Computed values

Task: estimate the r2SCAN+rVV10 result for diamond(111), with one H on each top C atom, after adsorbing 1.1 O per nm² (0.88 nm² cell) (remark: from a provisional projection).
Answer: mean ICOHP of the intact back bonds to C before the modification (surface C bonded to 1 O of the added atoms) -10.78 eV and mean ICOHP of the intact back bonds to C after the modification (surface C bonded to 1 O of the added atoms) -10.71 eV

Task: estimate the r2SCAN+rVV10 result for 4H-SiC(000-1) with one H on each top C atom, after adsorbing 8.1 H per nm² (0.98 nm² supercell) (remark: a rebuilt layer, which a real surface needn't reach; from a provisional projection; on the hexagonally stacked one of this polytype's two terraces).
Answer: mean ICOHP of the intact back bonds to C before the modification (surface Si bonded to 1 H of the added atoms) -7.27 eV and mean ICOHP of the intact back bonds to C after the modification (surface Si bonded to 1 H of the added atoms) -7.07 eV